Simulation summary

Within rev-vdW-DF2 with HSE06 band edges, interstitial Al in zinc-blende CdS (F-43m) (with the pure elements as reservoirs) (remark: a lower state may be missing; an unsure finite-size correction; not checked against measurements) is found to have a formation energy with the Fermi level at midgap of -0.23 eV and an energetically most favorable charge state, Fermi level halfway between VBM and CBM of 3 e.

Within r²SCAN with HSE06 band edges, Si_i in Y3Al5O12 garnet (μ_i = μ_i(pure element) for every species) (remark: a lower state may be missing; an unsure finite-size correction; not checked against measurements) is found to have a formation energy with the Fermi level at midgap of 2.63 eV and an energetically most favorable charge state, Fermi level halfway between VBM and CBM of 4 e.

Within rev-vdW-DF2 with HSE06 band edges, interstitial Ta in 4H-SiC (P63mc) (with the pure elements as reservoirs) (remark: a lower state may be missing; not checked against measurements) is found to have a formation energy with the Fermi level at midgap of 9.50 eV and an energetically most favorable charge state, Fermi level halfway between VBM and CBM of 2 e.

Within r²SCAN with HSE06 band edges, Sc_Zr in polar orthorhombic ZrO2 (μ_i = μ_i(pure element) for every species) (remark: not checked against measurements) is found to have a formation energy with the Fermi level at midgap of 0.80 eV and an energetically most favorable charge state, Fermi level halfway between VBM and CBM of -1 e.